Task: estimate the DFT-r2SCAN result for tetragonal MgPt<sub>7</sub>Ge<sub>2</sub> in I4/mmm.
Answer: EFG V<sub>zz</sub> (Mg) -0.09 ×10²¹ V/m², EFG asymmetry (Mg) 0.00, magnitude of the Mg quadrupole coupling constant 0.435 MHz, highest-frequency Mg NQR line 0.130 MHz, EFG V<sub>zz</sub> (Ge) 1.13 ×10²¹ V/m² and EFG asymmetry (Ge) 0.00

Task: estimate the DFT-r2SCAN result for double perovskite NaNd<sub>2</sub>IrO<sub>6</sub>.
Answer: EFG V<sub>zz</sub> (Na) 1.04 ×10²¹ V/m², EFG asymmetry (Na) 0.48, magnitude of the Na quadrupole coupling constant 2.62 MHz and highest-frequency Na NQR line 1.36 MHz